β-Si₃N₄ (P6₃/m, No. 176), H–P complex (Hᵢ–P_Si), charge +1, spin 1/2, about C1 symmetry, nucleus: N with 3 Si at 1.73 to 1.75 Å, 2.75 Å from the atom with the most spin | DFT-HSE06 (remark: this charge is never the stable one) | a_iso(¹⁴N) 0.77 MHz | dipolar hyperfine coupling T of ¹⁴N (A∥ = A_iso + 2T) 0.83 MHz | quadrupolar coupling constant CQ for nitrogen-14 -2.37 MHz | nuclear quadrupole coupling asymmetry η 0.09 | spin density integrated over the atom's Voronoi cell 0.011 electrons | p-orbital spin population in the atom's PAW sphere 0.008 electrons
wurtzite AlN (P63mc), C on N's site next to interstitial H, charge +1, spin 1/2, about Cs symmetry, nucleus: N with 4 Al at 1.84 to 1.92 Å, 3.18 Å from the atom with the most spin | DFT-HSE06 | a_iso(¹⁴N) 2.94 MHz | dipolar hyperfine coupling T of ¹⁴N (A∥ = A_iso + 2T) 2.72 MHz | quadrupolar coupling constant CQ for nitrogen-14 0.33 MHz | nuclear quadrupole coupling asymmetry η 0.65 | spin density integrated over the atom's Voronoi cell 0.048 electrons | PAW-sphere s spin population of the atom 0.002 electrons
Si₂N₂O (Cmc2₁, No. 36), vacancy–F complex (V_Si–F_O), charge -1, spin 1, about C1 symmetry, nucleus: N with 2 Si at 1.68 to 1.69 Å, with the most spin | DFT-HSE06 | a_iso(¹⁴N) 24.9 MHz | dipolar hyperfine coupling T of ¹⁴N (A∥ = A_iso + 2T) 18.5 MHz | quadrupolar coupling constant CQ for nitrogen-14 5.34 MHz | nuclear quadrupole coupling asymmetry η 0.65 | spin density integrated over the atom's Voronoi cell 0.794 electrons | PAW-sphere s spin population of the atom 0.028 electrons
hexagonal GaN, N antisite on the Ga site (N_Ga), charge +1, spin 1/2, about C3v symmetry, nucleus: N with 3 N at 1.45 Å, part of the defect and with the most spin | DFT-HSE06 | a_iso(¹⁴N) 111 MHz | dipolar hyperfine coupling T of ¹⁴N (A∥ = A_iso + 2T) 29.9 MHz | quadrupolar coupling constant CQ for nitrogen-14 -4.96 MHz | nuclear quadrupole coupling asymmetry η 0.00 | spin density integrated over the atom's Voronoi cell 0.474 electrons | PAW-sphere s spin population of the atom 0.041 electrons